formula	case	functional	remark	result
InN (P63mc) at a doping level of 2.0×10²¹ cm⁻³ (6.25% substitution of In by Sn)	periodic array of neutral dopants, at the undoped r2SCAN lattice, no spin-orbit coupling	HSE06 on r2SCAN geometries	this method missed its lab check	shift of the absorption onset to higher energy on filling the rigid bands of the undoped host with as many electrons 2.386 eV; rigid-band conductivity effective mass of the pure host at the same free-electron density 0.522 m0; unscreened Drude plasma frequency of the pure host with equivalent rigid-band electron doping 2.30 eV
γ-InSe (R3m) with 2 % of the In atoms substituted by Si, i.e. 3.4×10²⁰ Si per cm³	bulk layered crystal, periodic array of neutral dopants, site beside 3 Se and 1 In (in its layer's lower half, along z), at the undoped r2SCAN+rVV10 lattice, site symmetry 3m, no spin-orbit coupling	TASK on r2SCAN+rVV10 geometries	the same calculation in HSE06 missed its lab check; another form is close in energy, and other methods may prefer it; the sampled k-points may miss some valleys	increase in the absorption threshold energy on adding the same number of electrons to the undoped host in jellium 0.739 eV; Drude effective mass of the pure host with as many conduction electrons on a homogeneous positive background 0.361 m0; Drude plasma frequency of the pristine host with the same electron concentration and a uniform compensating background 1.14 eV
substitutionally Br-doped w-CdSe (P6_3mc), Br on 6.25% of the Se sites, 1.1×10²¹ cm⁻³	periodic array of neutral dopants, at the undoped r2SCAN+rVV10 lattice, no spin-orbit coupling	TASK on r2SCAN geometries	the same calculation in HSE06 missed its lab check	shift of the absorption onset to higher energy on filling the rigid bands of the undoped host with as many electrons 1.403 eV; rigid-band conductivity effective mass of the pure host at the same free-electron density 0.474 m0; unscreened Drude plasma frequency of the pure host with equivalent rigid-band electron doping 1.79 eV
CdTe (F-43m) at a substitutional Al doping level of 9.0×10²⁰ cm⁻³ (Cd-site dopant fraction x = 6.25%)	periodic array of neutral dopants, at the undoped r2SCAN+rVV10 lattice, no spin-orbit coupling	HSE06 on r2SCAN geometries	this method missed its lab check	shift of the absorption onset to higher energy on filling the rigid bands of the undoped host with as many electrons 1.327 eV; rigid-band conductivity effective mass of the pure host at the same free-electron density 0.359 m0; unscreened Drude plasma frequency of the pure host with equivalent rigid-band electron doping 1.86 eV
InN:C (P6₃mc) with [C] = 8.9×10²⁰ cm⁻³ (2.78% of In sites)	periodic array of neutral dopants, at the undoped r2SCAN lattice, site symmetry m, no spin-orbit coupling	DFT (r2SCAN)	the same calculation in HSE06 missed its lab check	increase in the absorption threshold energy on adding the same number of electrons to the undoped host in jellium 1.728 eV; Drude effective mass of the pure host with as many conduction electrons on a homogeneous positive background 0.427 m0; Drude plasma frequency of the pristine host with the same electron concentration and a uniform compensating background 1.70 eV
Ge (Fd-3m) substitutionally doped with 1.4×10²¹ cm⁻³ Mg (3.12 at.%)	periodic array of neutral dopants, at the undoped r2SCAN lattice, no spin-orbit coupling, conduction band edge taken at L	DFT (r2SCAN)	the same calculation in HSE06 missed its lab check	optical bandgap increase of the undoped host with as many holes in a homogeneous neutralizing background 1.296 eV; optical effective mass m*$_{opt}$ of the dopant-free host with as many holes and a uniform neutralizing background 0.363 m0; unscreened intraband plasma energy ħω_p of the undoped host cell charged with an equal number of holes in jellium 3.22 eV
InAs (space group F-43m) doped with Ca to 1.1×10²¹ cm⁻³ (6.25% substitution of In)	periodic array of neutral dopants, at the undoped r2SCAN+rVV10 lattice, no spin-orbit coupling	HSE06 on r2SCAN geometries	this method missed its lab check	upward shift of the absorption onset energy 0.776 eV; hole optical effective mass 0.598 m0; ħω_p 1.60 eV
ZnTe (space group F-43m) doped with As to 1.1×10²¹ cm⁻³ (6.25% substitution of Te)	periodic array of neutral dopants, at the undoped r2SCAN+rVV10 lattice, no spin-orbit coupling	HSE06 on r2SCAN geometries	this method missed its lab check	upward shift of the absorption onset energy 0.322 eV; hole optical effective mass 0.529 m0; ħω_p 1.70 eV
Zn-site-doped InGaZnO$_4$ (R3m, Ge/(Ge + Zn) = 4 at.%, N_Ge = 4.9×10²⁰ cm⁻³)	crystal with Ga and Zn in separate layers, periodic array of neutral dopants, at the undoped r2SCAN lattice, no spin-orbit coupling	TASK on r2SCAN geometries	the same calculation in HSE06 missed its lab check	shift of the absorption onset to higher energy on filling the rigid bands of the undoped host with as many electrons 1.058 eV; rigid-band conductivity effective mass of the pure host at the same free-electron density 0.424 m0; unscreened Drude plasma frequency of the pure host with equivalent rigid-band electron doping 1.79 eV
InSb (F-43m) with Si on 3.12% of the Sb sites (4.5×10²⁰ cm⁻³)	periodic array of neutral dopants, at the undoped r2SCAN+rVV10 lattice, no spin-orbit coupling	HSE06 on r2SCAN geometries	this method missed its lab check	upward shift of the absorption onset energy 0.385 eV; hole optical effective mass 0.370 m0; ħω_p 1.30 eV
ZnO:B (P6₃mc) with [B] = 5.9×10²⁰ cm⁻³ (1.39% of Zn sites)	periodic array of neutral dopants, at the undoped r2SCAN lattice, no spin-orbit coupling	LAK on r2SCAN geometries	the same calculation in HSE06 missed its lab check	shift of the absorption onset to higher energy on filling the rigid bands of the undoped host with as many electrons 0.923 eV; rigid-band conductivity effective mass of the pure host at the same free-electron density 0.398 m0; unscreened Drude plasma frequency of the pure host with equivalent rigid-band electron doping 1.43 eV